formula, case, functional, remark, result
a free-standing (112) film of 8 cation layers cut from tetragonal (P42/nmc) HfO2, "indexed on a 3.6 × 3.6 × 5.2 Å cell, with 1 × (O replaced by 2 F) on each face per 36 Å² cell", r²SCAN on r²SCAN+rVV10 geometries, not checked against measurements; it may have no barrier to the lower form; only metastable, "surface energy (mean of both faces, relative to the crystal and free HF and H2O at 0 K) 0.28 J/m²; energy relative to the bulk monoclinic (P21/c) phase and free HF and H2O at 0 K 228.0 meV per cation; energy change from the bare film (per O replaced by 2 F, taking up HF and giving off H2O, negative if favorable) -3.519 eV; magnitude of the difference between its faces' vacuum levels 0.02 eV"
unsupported 16-cation-layer ZrO2 (112) slab cleaved from the tetragonal P42/nmc phase, "indexed with a = 3.6 Å, b = 3.6 Å, c = 5.2 Å, no adsorbates", one-shot HSE06 on r²SCAN+rVV10 orbitals and geometries, not checked against measurements, surface energy (mean of both faces) 1.53 J/m²; energy relative to the bulk monoclinic (P21/c) phase 318.0 meV per cation; energy of the crystal that it was cut from relative to the bulk monoclinic (P21/c) phase 96.6 meV per cation